Calculated properties

With PBEsol, we obtain for a Cs2BiF6(10-10) slab [#164] (slab thickness = 22.4 Å) (remark: doubtful: the average over energy may be far from the value at the Fermi level itself, and can even change the other way) a density of electronic states g(E) within roughly 0.2 eV on either side of the Fermi level of 0.560 states/eV per atom. Calculations on the (101) surface of PdTl2 [I4/mcm] (4.4 Å film) with PBEsol yield a density of electronic states g(E) within roughly 0.2 eV on either side of the Fermi level of 0.485 states/eV per atom. With HSE06, we obtain for a (010) thin film of Hf4O (ca. 14 Å thick, outermost hafnium exchanged for titanium) a density of electronic states g(E) within roughly 0.2 eV on either side of the Fermi level of 0.352 states/eV per atom, a spin polarisation near the Fermi level of -10.99 % and a maximum local spin moment of 1.134 μ_B. With rev-vdW-DF2, we obtain for a SrMgPtGa2(100) slab [#44] (slab thickness = 4.4 Å) (remark: doubtful) a density of electronic states g(E) within roughly 0.2 eV on either side of the Fermi level of 0.604 states/eV per atom. Calculations on a Ru6Pt(10-11) slab [#166] (slab thickness = 9.3 Å) with r2SCAN+SOC yield a density of electronic states g(E) within roughly 0.2 eV on either side of the Fermi level of 1.326 states/eV per atom. Calculations on an YPtP(11-20) slab [#187] (slab thickness = 6.1 Å) with PBEsol yield a density of electronic states g(E) within roughly 0.2 eV on either side of the Fermi level of 0.377 states/eV per atom. With r2SCAN, we obtain for a La3Zn2Ga(100) slab [#65] (slab thickness = 7.8 Å) (remark: doubtful) a density of electronic states g(E) within roughly 0.2 eV on either side of the Fermi level of 0.727 states/eV per atom. Calculations on an Y5RuCu4(110) slab [#123] (slab thickness = 7.2 Å) with r2SCAN yield a density of electronic states g(E) within roughly 0.2 eV on either side of the Fermi level of 0.770 states/eV per atom. With r2SCAN, we obtain for the (110) surface of La2RuPd [Fm-3m] (5.0 Å film) a density of electronic states g(E) within roughly 0.2 eV on either side of the Fermi level of 0.619 states/eV per atom. Calculations on the (001) surface of BaIn4Ge2 [P42/mnm] (6.7 Å film) with r2SCAN yield a density of electronic states g(E) within roughly 0.2 eV on either side of the Fermi level of 0.393 states/eV per atom. Calculations on Ta6Nb [#12] with r2SCAN+SOC yield a density of electronic states g(E) within roughly 0.2 eV on either side of the Fermi level of 1.308 states/eV per atom. Calculations on the (001) surface of MnPd4 [I4/m] (5.9 Å film) with PBEsol+SOC (remark: not the ground state) yield a density of electronic states g(E) within roughly 0.2 eV on either side of the Fermi level of 1.054 states/eV per atom, a maximum local spin moment of 4.016 μ_B and a magnitude of the largest atomic orbital magnetic moment of 0.028 μ_B. Calculations on Mn5ZnGa4 [#123] with HSE06 (remark: doubtful) yield a density of electronic states g(E) within roughly 0.2 eV on either side of the Fermi level of 0.339 states/eV per atom. With PBEsol, we obtain for the (100) surface of BaAuSn [Imm2] (9.9 Å film) a density of electronic states g(E) within roughly 0.2 eV on either side of the Fermi level of 0.455 states/eV per atom. With PBEsol+SOC, we obtain for a LaNi9In2(100) slab [#127] (slab thickness = 4.1 Å) a density of electronic states g(E) within roughly 0.2 eV on either side of the Fermi level of 1.240 states/eV per atom, a maximum local spin moment of 0.434 μ_B and a magnitude of the largest atomic orbital magnetic moment of 0.041 μ_B. With PBEsol, we obtain for rock-salt yttrium monosulfide a density of electronic states g(E) within roughly 0.2 eV on either side of the Fermi level of 0.435 states/eV per atom and a mean Fermi velocity ⟨v_F⟩ of 9.033 10⁵ m/s.